DFT results

| crystal | space group | method | DMC correction to E_coh [eV per atom] |
|---|---|---|---|
| AlSi2C2N | Cmc21 | diffusion Monte Carlo on cohesion (with LDA's fixed nodes, against r2SCAN+rVV10) | -0.12 |